Simulation summary

At the r²SCAN with HSE06 band edges level, S vacancy in HgZnS2 (space group Cm) (site 2a at 0.44 0 0.78, in the growth that favours it most) shows an E_form (E_F at midgap) of 1.13 eV.

At the r²SCAN with HSE06 band edges level, O vacancy in La3ONS2 (space group C2/m) (in the growth that favours it most) (remark: further charges may be stable) shows an E_form (E_F at midgap) of -1.02 eV.

According to r²SCAN with HSE06 band edges, Se on As's site in IrSbAs (space group P21/c) (in the growth that favours it most) (remark: further charges may be stable) has an E_form (E_F at midgap) of 0.45 eV.

At the r²SCAN with HSE06 band edges level, a fluorine-for-oxygen substitution in trigonal Bi2Mg4O9 (bismuth magnesium oxide) (space group P-3c1) (defect at 6f (0.3, 0, 0.25), referenced to the host's decomposition phases) (remark: further charges may be stable) shows an E_form (E_F at midgap) of 0.13 eV.

According to r²SCAN with HSE06 band edges, a native nickel interstitial in orthorhombic Ta2Ni3S8 (tantalum nickel sulfide) (space group Pbam) (growth conditions most conducive to defect formation) (remark: further charges may be stable) has an E_form (E_F at midgap) of 0.45 eV.

According to r²SCAN with HSE06 band edges, a rhodium-for-silicon substitution in sinoite (Si2ON2) (growth conditions most conducive to defect formation) has an E_form (E_F at midgap) of 6.34 eV.

At the r²SCAN with HSE06 band edges level, a missing selenium atom in monoclinic CuAuSe4 (copper gold selenide) (space group P21/m) (2e position (0.57, 0.25, 0.63), grown under conditions most conducive to this defect) shows an E_form (E_F at midgap) of 1.32 eV.

At the r²SCAN with HSE06 band edges level, a missing oxygen atom in alpha-Li3BO3 (4e position (0.47, 0.14, 0.4), grown under conditions most conducive to this defect) shows an E_form (E_F at midgap) of 1.61 eV.